First-principles data

Compound	Case	Functional	Remark	Ru 3d5/2 core-electron binding energy (CEBE) from EF on a scale anchored to one measured line [eV]	Ru 3d5/2 BE shift from the substrate signal [eV]	ΔBE_initial(Ru 3d5/2) vs. substrate peak [eV]	Final-state (screening) contribution to the Ru 3d5/2 binding energy shift from the substrate line [eV]
clean Ru(0001)	surface Ru atom (bonded to 9 Ru, and to N of the adsorbate; 0.1 Å above the adsorbate-free surface's top heavy atom; one of 2 alike) beside the adsorbed product of the step SiMe3(NMe2) → SiMe3* + NMe2*, areal coverage of 0.99 per square nanometer	r2SCAN ΔSCF on r2SCAN+rVV10 geometries	its lab check passed, but had no case like this; the product may have lower forms	279.80	-0.19	-0.15	-0.04